orthorhombic CuCrO4 [Imma]
functional: r²SCAN+rVV10
elastic stiffness constant C44: 12.2 GPa
elastic stiffness constant C55: 43.3 GPa
elastic stiffness constant C66: 35.3 GPa

hexagonal NpF3 [P6_3/mmc]
functional: r²SCAN
nearest-neighbour Np–F distance: 2.38 Å

orthorhombic K2Mg3SiAs4 [C222]
functional: r²SCAN+rVV10
average QTAIM charge of K: 0.81 e
average QTAIM charge of Mg: 1.59 e
average QTAIM charge of Si: 0.78 e
average QTAIM charge of As: -1.79 e

V2WMn [P4/mmm]
functional: r²SCAN
occupation n_3d per V atom: 3.9
occupied V 3d band centre relative to EF: -1.80 eV
occupation n_5d per W atom: 5.1
occupied W 5d band centre relative to EF: -2.40 eV
occupation n_3d per Mn atom: 5.8
occupied Mn 3d band centre relative to EF: -2.38 eV

orthorhombic Y5In2Si2 [Cmce]
functional: r²SCAN
ħω_p: 2.37 eV
root-mean-square Fermi velocity: 2.66 ×10⁵ m/s
ρ·λ: 25.7 ×10⁻¹⁶ Ω m²
min. plasma freq.: 1.58 eV
maximum plasma energy ħω_p: 2.86 eV
resistivity × MFP along the best axis: 19.6 ×10⁻¹⁶ Ω m²

triclinic C12H9ClN4OS [P-1]
functional: HSE06
calculated Eg: 3.10 eV

Cu3OF5 [Pc]
functional: r²SCAN
calculated Eg: 0.38 eV

orthorhombic Y2NiSi3 [Fmmm]
functional: r²SCAN
orbital-resolved DOS at EF for Y 4d (eV⁻¹ per Y atom): 0.75
orbital-resolved DOS at EF for Ni 3d (eV⁻¹ per Ni atom): 0.40
orbital-resolved DOS at EF for Si 3p (eV⁻¹ per Si atom): 0.14

rhombohedral NaTlS2 [R-3m]
functional: r²SCAN
effective mass of conduction electrons within the a–b plane: 0.39 mₑ
electron m* (∥ c): 0.55 mₑ

MgGeO3 [P21/m]
functional: r²SCAN+rVV10
intralayer electron effective mass: 0.37 mₑ
electron effective mass mn* (density of states): 0.39 mₑ
effective density of states in the conduction band at room temperature: 6.1e+18 per cm³
energy offset of the second conduction band from the first: 1.82 eV
mh*: 4.2 mₑ
in-plane hole effective mass: 3.5 mₑ

monoclinic GeSi2Se6 [C2/c]
functional: r²SCAN+rVV10
electron effective mass mn* (density of states): 0.64 mₑ
effective density of states in the conduction band at room temperature: 1.3e+19 per cm³
energy offset of the second conduction band from the first: 0.73 eV
mh*: 1.1 mₑ
hole density-of-states effective mass: 1.5 mₑ
Nv at room temperature: 4.7e+19 per cm³

C24H10Cl4N2 [C2/c]
functional: r²SCAN+rVV10
occupation n_2p per C atom: 2.6
barycentre of the filled part of the C 2p band referenced to the valence band edge Ev: -5.36 eV
occupation n_1s per H atom: 0.7
barycentre of the filled part of the H 1s band referenced to the valence band edge Ev: -6.15 eV
occupation n_2p per N atom: 3.5
barycentre of the filled part of the N 2p band referenced to the valence band edge Ev: -4.24 eV

dwornikite (NiSO4·H2O)
functional: r²SCAN+U
mean atomic spin moment of nickel including its induced spin density: 2 Bohr magnetons

Li2Mn3TeO8 [C2/c]
functional: r²SCAN+U
electron effective mass mn* (density of states): 5.5 mₑ
effective density of states in the conduction band at room temperature: 3.2e+20 per cm³
CB1–CB2 separation within the CBM spin channel: 0.13 eV
mh*: 6.6 mₑ
hole density-of-states effective mass: 11 mₑ
Nv at room temperature: 9.5e+20 per cm³

monoclinic C7H5BrO2 [P2_1/c]
functional: r²SCAN+rVV10
average QTAIM charge of C: 0.21 e
average QTAIM charge of H: 0.20 e
average QTAIM charge of O: -1.21 e
average QTAIM charge of Br: -0.05 e

hexagonal MgRhB [P6_222]
functional: r²SCAN
occupation n_4d per Rh atom: 8.4
occupied Rh 4d band centre relative to EF: -3.27 eV
occupation n_2p per B atom: 2.7
occupied B 2p band centre relative to EF: -4.42 eV

tetragonal Ta3VW2 [P4/mmm]
functional: r²SCAN
Fermi-level density of states g(EF) in the presence of SOC: 0.89 per eV per atom
cohesion energy calculated with SO coupling: 7.13 eV atom⁻¹

monoclinic VCrP4 [Cm]
functional: r²SCAN
bulk modulus: 161 GPa

tetragonal Li3Pt2As [I4_1/amd]
functional: r²SCAN
Im ε_inter at ħω = 3 eV: 12
Im ε_inter at ħω = 5 eV: 5.5

orthorhombic AuScGeS3 [Cmcm]
functional: r²SCAN
atomic volume: 20.9 Å3/atom

tetragonal Sc12IrIn3 [P4/mmm]
functional: r²SCAN
site-resolved magnetic moment (Ir): 0.04 Bohr magnetons

monoclinic LiRaB3S6 [Cc]
functional: r²SCAN
average atomic basin volume of lithium from Bader analysis: 4.0 Å^3
average atomic basin volume of radium from Bader analysis: 31.2 Å^3
average atomic basin volume of boron from Bader analysis: 4.6 Å^3
average atomic basin volume of sulfur from Bader analysis: 34.5 Å^3

Rb3TlO3 [P21/c]
functional: r²SCAN
me* along b: 0.47 mₑ
electron effective mass at 3° from [101]: 0.49 mₑ
electron effective mass at 25° from [10−1]: 0.52 mₑ

cubic CsPo2O6 [Fd-3m]
functional: r²SCAN
R(450 nm): 16 %
R(550 nm): 11 %
R(633 nm): 6 %
R(650 nm): 5 %